Simulation summary

When tetragonal PdZrMg2 (space group P4/mmm) is calculated with HSE06 (remark: doubtful: it includes the strain energy of another functional's geometry), the enthalpy of formation is -0.34 eV per atom. We ran PBEsol on orthorhombic InY (space group Cmcm) and found that its enthalpy of formation is -0.52 eV per atom. We ran TM on Zr4GaN3 (space group Pm-3m) and found that its enthalpy of formation is -1.11 eV per atom. We ran r2SCAN on orthorhombic PbLi2Se3 (space group Imm2) and found that its enthalpy of formation is -0.82 eV per atom. We ran r2SCAN on KHTe (space group P21/m) and found that its enthalpy of formation is -0.64 eV per atom. We ran PBEsol on tetragonal MgCd4S5 (space group I-4m2) and found that its enthalpy of formation is -0.80 eV per atom. We ran r2SCAN on rhombohedral HgRb4Sb2 (space group R-3m) and found that its enthalpy of formation is -0.57 eV per atom. When Ta2Mo3 (space group Fmmm) is calculated with MACE-MPA-0 (machine-learned potential), the enthalpy of formation is -0.06 eV per atom. When orthorhombic Zr2HfC (space group Cmmm) is calculated with PBEsol, the enthalpy of formation is -0.43 eV per atom. We ran optB86b-vdW on trigonal Li2GeF6 (space group P-31m) and found that its enthalpy of formation is -2.83 eV per atom. We ran WC on orthorhombic InSc2YN4 (space group Pmmm) (remark: doubtful: it includes the strain energy of another functional's geometry) and found that its enthalpy of formation is -1.66 eV per atom. We ran mBEEF on orthorhombic SnZnCu2Se2S2 (space group Cmm2) (remark: doubtful: it includes the strain energy of another functional's geometry) and found that its enthalpy of formation is -0.43 eV per atom. When trigonal PtTiS4 (space group P-3m1) is calculated with r²SCAN+D3(BJ), the enthalpy of formation is -1.05 eV per atom. When hexagonal In3Au3Pd2 (space group P-62m) is calculated with PET-OMat-S (machine-learned potential), the enthalpy of formation is -0.33 eV per atom. We ran MACE-MPA-0 (machine-learned potential) on Sc2TaNbGe2 (space group P-4m2) and found that its enthalpy of formation is -0.62 eV per atom. We ran optB88-vdW on orthorhombic SnPbSSe (space group Pmm2) and found that its enthalpy of formation is -0.66 eV per atom. When rhombohedral Cd2Be2S3Te (space group R3m) is calculated with vdW-DF3-opt2, the enthalpy of formation is -0.65 eV per atom. We ran vdW-DF on CsKH2 (space group R3m) and found that its enthalpy of formation is -0.41 eV per atom. When triclinic Pt3Co3Ru3V2Ta (space group P-1) is calculated with PET-OMat-S (machine-learned potential), the enthalpy of formation is -0.33 eV per atom. When rhombohedral In3Ga2As2Bi3 (space group R3m) is calculated with HSE06 (remark: doubtful: it includes the strain energy of another functional's geometry), the enthalpy of formation is -0.15 eV per atom. When Sc3Co (space group P63/mmc) is calculated with r2SCAN, the enthalpy of formation is 0.06 eV per atom. We ran LDA on Ba2RhCu2 (space group R-3m) (remark: doubtful: it includes the strain energy of another functional's geometry) and found that its enthalpy of formation is -0.03 eV per atom. When In2GaAlAs4 (space group I-42m) is calculated with PBEsol, the enthalpy of formation is -0.27 eV per atom. We ran PBEsol on cubic HfCaF6 (remark: doubtful: two programs disagree under PBEsol) and found that its enthalpy of formation is -3.92 eV per atom. We ran HSE06 on monoclinic Sn2CdBr6 (space group C2/m) (remark: doubtful: it includes the strain energy of another functional's geometry) and found that its enthalpy of formation is -0.90 eV per atom. When Mn5Hg2S6Se (space group Imm2) is calculated with PET-OMat-S (machine-learned potential) (remark: not the ground state), the enthalpy of formation is -0.40 eV per atom. We ran r²SCAN+SOC on SrAs3 (space group C2/m) (remark: doubtful: it includes the strain energy of another functional's geometry) and found that its enthalpy of formation is -0.71 eV per atom. When monoclinic PbZnSr2Te4 (space group P2/m) is calculated with LDA (remark: doubtful: it includes the strain energy of another functional's geometry), the enthalpy of formation is -0.87 eV per atom. When BaCaPtGa (space group R3m) is calculated with r²SCAN+SOC, the enthalpy of formation is -0.71 eV per atom. When cubic WVNbZr (space group F-43m) is calculated with MACE-MPA-0 (machine-learned potential), the enthalpy of formation is 0.12 eV per atom. We ran MACE-MPA-0 (machine-learned potential) on triclinic Hf2Zn2S5O (space group P1) and found that its enthalpy of formation is -1.38 eV per atom. When Ti2V2CN (space group Imm2) is calculated with MACE-MPA-0 (machine-learned potential), the enthalpy of formation is -0.83 eV per atom.